Formula  Space group  System  Theory  Remark  Result
interstitial H near the SiO2/Si(110) interface  -  depth 3.4 Å in Si (interface 2), bonded to 2 Si in charge state +1 and to 1 Si in charge state -1  TASK  one site in one model; its depth differs with its charge; the same calculation in HSE06 missed its lab check  effective electron correlation energy, U_eff, of the defect in charge state 0 0.14 eV
gas-phase dissociative electron attachment e⁻ + n-Si4H10 → SiH3SiH2SiH2⁻ + SiH3  -  parent molecule: tetrasilane  CCSD(T)//ωB97X-D3(BJ)  not checked against measurements  thermodynamic energy threshold E_thr at 0 K 1.17 eV
BH2Cl(ads) → BHCl(ads) + H(ads) on the Co(0001) surface  -  -  harmonic transition-state theory on optB88-vdW//rev-vdW-DF2  the same calculation in rev-vdW-DF2 missed its lab check on barriers  lg(k_fwd/s⁻¹) at 200 °C 11.4; lg(k_fwd/s⁻¹) at 300 °C 11.8; lg(k_fwd/s⁻¹) at 400 °C 12.1; log10 of the reverse reaction rate per site in s⁻¹ at unit coverages and 300 °C 10.1; common logarithm of the reaction probability per molecule striking the surface from the gas at 300 °C 0.0
the reaction NH3* + Cl* → NH2* + HCl* on Si-terminated TiSi(210) (axes b < c < a)  -  -  rev-vdW-DF2  this method missed its lab check; a lower minimum lies just before the saddle  activation energy relative to the separately adsorbed reactants 1.75 eV
zinc oxide  -  vacancy-magnesium pair (V_Zn–Mg_Zn), charge -1, spin 1/2, about Cs symmetry, nucleus: O with 4 Zn at 1.96 to 1.99 Å, 3.01 Å from the atom with the most spin, mean of 2 alike  DD-PBE0 on HSE06 geometries  -  ¹⁷O isotropic hyperfine coupling constant -3.92 MHz; axial component of the ¹⁷O hyperfine tensor, (A∥ − A_iso)/2 -5.95 MHz; ¹⁷O quadrupolar coupling constant CQ -0.56 MHz; spin-up minus spin-down electron count in the atom's Voronoi cell 0.032 electrons
hydroxylated α-cristobalite SiO2(101) (single silanols, 4.9 OH/nm²)  -  band of the Si-O stretch of OH bonded to Mo and Si (mixed with the motion of the slab's own bonds; one mode per cell) at the reacting site after the step Mo(CO)6 → Mo(CO)5* + CO, cell area 1.6 nm²  PBEsol  not checked against measurements; the product may have lower forms; rough, from few k-points  infrared intensity per cell, sum of the two in-plane polarizations 5.3 km/mol
Mn substituting for Al at the (101)[010] symmetric tilt grain boundary in θ-CuAl2  -  4.34 solute atoms per nm²  PBEsol  a lower structure of the clean boundary exists  manganese solute magnetic moment 3.45 μ_B
isobutane adsorbed on hydroxylated α-Al2O3(0001), with 15.3 bridging OH per nm²  -  coverage 0.73 per nm², intact  r²SCAN+rVV10  -  net QTAIM charge of the adsorbate 0.00 e; VL shift upon adsorption 0.06 eV
polar o-phase of HfO2 (space group Pca2_1) doped with Mo at 12.5% of cation sites and charge-balanced by vacancies on 6.25% of cation sites  -  no applied stress, one SQS realization with cell contents Hf26Mo4O64  r²SCAN+rVV10  not checked against measurements  a 5.262 Å; unit-cell edge b 4.993 Å; lattice parameter c 5.051 Å
Lu-doped wurtzite AlN with Lu on 33.3% of cation sites  -  film orientation (0001), biaxial strain -2%, one Al32Lu16N48 SQS, switching path: uniform, via layered hexagonal  r2SCAN  not checked against measurements  transition-state energy for polarization switching, relative to the initial polar state 458.6 meV per formula unit; energy of the polarization-reversed state with respect to the starting state, for a fixed dopant arrangement 2.8 meV per formula unit; switched charge density along c divided by two (Ps) 120.6 μC cm⁻²
polar o-phase (Pca21) ZrO2 (010) film with 6 layers of metal ions and vacuum on both sides  -  bulk P along [001], HF surface density of 2 per 27 Å² on each of the two faces  one-shot HSE06 on r²SCAN+rVV10 orbitals and geometries  not checked against measurements; sensitive to the arrangement of H; the k-mesh can miss a band edge  higher of the two faces' vacuum levels minus the valence band edge energy 8.07 eV; ionisation energy I measured to the lower of the slab's two vacuum levels 7.92 eV; electron affinity (EA) at the higher-vacuum-level face 2.27 eV; electron affinity relative to the lower of the film's two vacuum levels 2.13 eV; calculated Eg (counting any surface states) 5.80 eV
clean Si(001)-2×1, with its top layer of Sb  -  reaction Al (adatom) + Sb (top layer) → Al (top layer) + Sb (adatom) (incorporation of an adatom), 2.36 nm² supercell  r²SCAN+rVV10  -  mean length of the Al atom's bonds to the host (as an adatom) 2.98 Å; mean length of the Al atom's bonds to the host (in the top layer) 2.46 Å
amorphous indium zinc oxide with an atomic In:Zn ratio of 1:5  -  O atom (bonded to 1 In and 3 Zn; 3.03 Å from the defect) at an O vacancy holding one H (charge +1; as H on metal; the missing O was bonded to 1 In and 4 Zn; nearest metals Zn at 1.8 Å, Zn at 2.2 Å, In at 2.2 Å, Zn at 2.6 Å and Zn at 2.7 Å)  r2SCAN  not checked against measurements; a learned potential made the glass; without the cell's charged background, about 0.2 eV higher per unit of positive charge; with the core hole its sign may differ  O 1s binding energy shift without final-state effects, relative to the O average in the defect-free film 0.45 eV; O 1s binding energy shift without final-state effects, relative to the same atom in the absence of the defect -0.33 eV
Ni bulk diffusion in W (bcc)  -  -  RPBE  the same calculation in r2SCAN missed its lab check  Ea (diffusion, incl. any defect formation) 4.53 eV
V_O with added Cl near the a-Al2O3/a-InGa3Zn2O8 interface  -  in the amorphous Al2O3, 0.7 Å away from interface 1  r2SCAN  one site in one model; a lower structure may be missing; not checked against measurements  defect passivation energy, Cl2 molecule reference, mid-gap Fermi level of amorphous InGa3Zn2O8 (negative = energy released) -0.36 eV; DFT reaction energy of HCl passivation with 1/2 H2 by-product, EF at mid-gap in amorphous InGa3Zn2O8 (negative values exothermic) 0.61 eV
diamond-cubic Ge  Fd-3m  interstitial H, net spin 1 μB at charge 0 and 0 μB at charge -1, in a metastable form at charge 0  HSE06  one charge is never the lowest (negative U); from an extrapolated curve; such values missed their lab check  lattice relaxation energy in charge state 0, starting from the relaxed structure of charge state -1 0.10 eV; Huang–Rhys factor for lattice relaxation after the charge-state change -1 → 0, evaluated in charge state 0 7.6
Si(100)-(2×1), with one Cl on each dimer atom  -  O atom (bonded to Ru; one of 2 alike) of intact adsorbed RuO4, coverage 0.85 per nm²  r²SCAN+rVV10  at best metastable, as a reacted form is lower; a bond of the surface opens  O-Ru bond distance 1.67 Å; z coordinate relative to the highest non-hydrogen atom of the slab without adsorbate 2.4 Å
polar orthorhombic (Pca21) ZrO2 with Ga on 12.5% of the cation sites and F on 6.25% of the anion sites  -  0 GPa, one Zr28Ga4O60F4 quasirandom supercell, spatially uniform +P to −P switching, tetragonal pathway  r²SCAN+rVV10  -  average anion displacement during polarization switching, measured against the cations 0.420 Å; effective charge of an anion over its travel -1.81 e
low-k organosilicate glass (SiCOH) with a 1:1 CH3:Si ratio (Si22C22O33H66 supercell)  -  one CH4 molecule, saddle-point configuration at the limiting constriction of one cell, centered 1.88 Å from the nearest atom of the unperturbed glass matrix, minimum contact distance 2.06 Å (H to H)  r²SCAN+rVV10  the glass is a bond-switching model; what the saddle joins is unconfirmed; the top is approximate, as no saddle converged  7th highest harmonic vibrational wavenumber of the guest in the rigid glass 1330 cm^-1; 8th highest harmonic vibrational wavenumber of the guest in the rigid glass 1320 cm^-1; 9th highest harmonic vibrational wavenumber of the guest in the rigid glass 1310 cm^-1; 10th highest harmonic vibrational wavenumber of the guest in the rigid glass 300 cm^-1; 11th highest harmonic vibrational wavenumber of the guest in the rigid glass 240 cm^-1; 12th highest harmonic vibrational wavenumber of the guest in the rigid glass 220 cm^-1
reaction Ru(chd)* → Ru* + chd* on Al-terminated RuAl(100)  -  chd: 1,3-cyclohexadiene  r²SCAN+rVV10//rev-vdW-DF2  this method puts whole depositions too far uphill  reaction energy E_rxn, non-interacting separate adsorbates 1.27 eV
pristine (100) face of TiN  -  ordered monolayer of the amine C8H19N (R-NH2 → RNH2*, R = octyl), coverage 4.48 molecules nm⁻², 2 per surface cell  optB88-vdW on rev-vdW-DF2 geometries  not checked against measurements; noisy by about 0.05 eV  substrate workfunction (WF) before SAM deposition 3.18 eV
adsorbed O atom on amorphous HfO2 (6.7 OH/nm²)  -  adsorbate surface density 0.84 × 10¹⁸ m⁻²  r²SCAN+rVV10  not checked against measurements; one small patch, and a learned potential made the glass; a bond of the surface opens  adsorption energy, defined as E(adsorbate/surface) − E(surface) − E(free adsorbate) -2.64 eV; binding energy relative to ½ O2 (negative = more stable than ½ O2) 0.19 eV
amorphous oxide with a metal composition of In:Ga:Zn = 3:1:2  -  Ga atom (bonded to 4 O; 3.60 Å from the defect) at interstitial H (charge -1; as H on metal; nearest metals Zn at 1.8 Å, In at 1.9 Å, In at 2.8 Å, Zn at 3.1 Å and Ga at 3.3 Å)  LAK on r²SCAN geometries  such values missed their lab check; a learned potential made the glass; usually not the lowest form at this charge; the sign means little, as η is near 1  NQCC C_Q for Ga-71 14.5 MHz
In2O3 in the amorphous phase  -  In atom (bonded to 6 O; 2.72 Å from the defect) (the higher in shift of 2 such) at interstitial H (charge +1; as a hydroxyl; nearest metals In at 2.7 Å, In at 2.7 Å, In at 2.7 Å, In at 2.8 Å and In at 2.9 Å)  r2SCAN  not checked against measurements; a learned potential made the glass; without the cell's charged background, about 0.2 eV higher per unit of positive charge; with the core hole its sign may differ  In 1s binding energy shift without final-state effects, relative to the In average in the defect-free film 0.15 eV; In 1s binding energy shift without final-state effects, relative to the same atom in the absence of the defect 0.26 eV
clean Mo(110) vs. amorphous Ta2O5 with 4.7 OH/nm²  -  initial uptake of tetrakis(dimethylamido)molybdenum with no inhibitor, 10 Pa precursor partial pressure  transition-state theory on optB88-vdW//r²SCAN+rVV10 (no better than guessing on published processes)  r2SCAN+rVV10 missed its lab check on sticking probabilities; first steps on ideal surfaces, not a film's selectivity; one patch of a glass that a learned potential made; the slab has a lower form; this approach missed its lab check on selectivity; uptake on Mo(110) may be too high  log10[uptake rate on Mo(110) / uptake rate on Ta2O5] at 150 °C 0.0; log10[uptake rate on Mo(110) / uptake rate on Ta2O5] at 250 °C 0.1; log10[uptake rate on Mo(110) / uptake rate on Ta2O5] at 350 °C 0.5
gaseous GaMe(NH2)2  -  name: diamido(methyl)gallium  PBE0-D3(BJ)//ωB97X-D3(BJ)  not checked against measurements  adiabatic ionization energy (AIE) 8.48 eV
the reaction MoCpCl2* → MoCl2* + (Cp)* on Mo(110)  -  -  optB88-vdW//rev-vdW-DF2  this method puts whole depositions too far uphill  reaction energy E_rxn, non-interacting separate adsorbates -0.47 eV
HfO2:Al (Pca2₁, 6.25% cation-site substitution, 1.56% of O sites vacant for charge balance)  -  Hf30Al2O63 SQS (one configuration), (001) film strained biaxially by +2%, collective polarization reversal, o-t-o path  LDA  not checked against measurements; the tetragonal structure is no minimum here, so the path may pass by others  transition-state energy for polarization switching, relative to the initial polar state 40.4 meV per formula unit; energy of the polarization-reversed state with respect to the starting state, for a fixed dopant arrangement 33.0 meV per formula unit; switched charge density along c divided by two (Ps) 41.4 μC cm⁻²
gas-phase negative ion formation via e⁻ + BFBr → BF + Br⁻  -  -  r²SCAN-D4//ωB97X-D3(BJ)  not checked against measurements  thermodynamic energy threshold E_thr at 0 K -0.76 eV
the aqueous cleavage of the Hf-O bond of Hf(OH)3-OZr(OH)3 (a cluster model of doped or mixed HfO2) by acid hydrolysis with H3O⁺  -  3 further explicit waters, etchant at 1 mol/L, hydrolysis  ωB97M-V/C-PCM//B3LYP-D4  this method missed its lab check; the change with temperature is unreliable; the metal has fewer neighbors than in many solids, so may react far more easily than its film; the metal may hold too few waters; ωB97M-V's barriers on metals are below measured ones; forms with a further bridge, which can be much lower, were left out  log10 of the Eyring rate constant per bond (s⁻¹) at 80 °C and 1 M etchant -0.4; log10 of the Eyring rate constant per bond (s⁻¹) at 160 °C and 1 M etchant 1.9
anatase TiO2 with 1 In for Ti and 1 F for O in 8 formula units  -  lowest arrangement found, stress-free, space group Cmm2  DD-PBE0 on r²SCAN+rVV10 geometries  not checked against measurements  calculated Eg 3.62 eV
first transition state in the aqueous cleavage of the Ga-As bond of Ga(OH)2(H2O)-AsH2 (a cluster model of GaAs) by acid hydrolysis with H3O⁺  -  1 further explicit water, etchant at 1 mol/L, hydrolysis; at this point: H transfer  B3LYP-D4/C-PCM  -  distance between the central Ga and the leaving As 2.430 Å; magnitude of the imaginary vibrational frequency 1060 cm^-1